Q: What does HSE06 give for sodium cyanide [Pnma]?
A: The calculated band gap Eg is 7.6 eV.

Q: What does r2SCAN give for BaLiCuSi [R3m] (fixed BaPdCuSi cell)?
A: The calculated band gap Eg is 0.0 eV.

Q: What does DD-r2SCANH give for MgScAlO4 [Imma]?
A: The calculated band gap Eg is 7.4 eV.

Task: estimate the r2SCAN0 result for SnSiS₂Se₂ [C2].
Answer: calculated band gap Eg 3.7 eV

Q: What does HSE06 give for YNbO4 [C2/m]?
A: The calculated band gap Eg is 5.0 eV.
When YNbO4 (C2/c) is measured, the band gap is 4.1 eV.

Q: What does HSE06 give for ordered Cd₀.₅Zn₀.₅O [P3m1]?
A: The calculated band gap Eg is 1.0 eV.

Q: What does vdW-DF3-opt2 give for Al₄PAs₂Sb [P4̄2m] (fixed Ga₄PAs₂Sb cell)?
A: The calculated band gap Eg is 0.6 eV.

Task: estimate the r2SCAN result for Rb₂Li₄PSb [Pmm2].
Answer: calculated band gap Eg 1.0 eV

Q: What does LDA give for 2H-tungsten disulphide ([0001], [112̄0] shear strain component = +3.6%)?
A: The calculated band gap Eg is 0.9 eV.
Experiment gives unstrained WS2 (P63/mmc) a band gap of 1.35 eV (indirect, bulk).

Q: What does r2SCAN give for ordered Sr₀.₅Ca₀.₅I₂ [P2/m]?
A: The calculated band gap Eg is 4.0 eV.

Q: What does WC give for ZrIrP [F4̄3m]?
A: The calculated band gap Eg is 0.9 eV.

Q: What does DD-RSH-CAM give for TlInRuH₆ [P312]?
A: The calculated band gap Eg is 2.3 eV.

Q: What does LDA give for beryllium selenide [P4₂/mnm]?
A: The calculated band gap Eg is 4.0 eV.
As measured, BeSe (F-43m) has a band gap of 4.2 eV.

Q: What does PBEsol give for gallium monoxide [Imm2]?
A: The calculated band gap Eg is 1.4 eV.

Q: What does AM05 give for ScAuO2 [P63/mmc] (-1% biaxial strain in the (0001) plane)?
A: The calculated band gap Eg is 1.7 eV.

Q: What does LMBJ give for LiYSSe [R3m]?
A: The calculated band gap Eg is 2.4 eV.

Task: estimate the HSE06+D3(BJ) result for InAlTeS₂ [Cm].
Answer: calculated band gap Eg 1.3 eV

Q: What does r2SCAN+D3(BJ) give for beta-magnesium dichloride?
A: The calculated band gap Eg is 6.5 eV.
When MgCl2 (R-3m) is measured, the band gap is 9.2 eV.

Task: estimate the r2SCAN-L result for MgSnPAs [R3m] (remark: doubtful: the gap is so narrow that the bands may be crossed or inverted).
Answer: calculated band gap Eg 0.1 eV

Task: estimate the WC result for In₂GaN₃ [P3̄m1] (P = 15 GPa).
Answer: calculated band gap Eg 0.7 eV

Q: What does r2SCAN give for Au₃Hg₂In₃Te₈ [P4̄]?
A: The calculated band gap Eg is 0.0 eV.

Task: estimate the HSE06 result for Pb₂SnS₂Te [P3̄m1] (P = 6 GPa).
Answer: calculated band gap Eg 0.2 eV

Q: What does AM05+SOC give for Mg₂Pd₃Sb [P3̄m1] (biaxially strained by -1.2% in the (0001) plane)?
A: The calculated band gap Eg is 0.0 eV.

Task: estimate the HSE06 result for VMo2NbC4 [Cmmm].
Answer: calculated band gap Eg 0.0 eV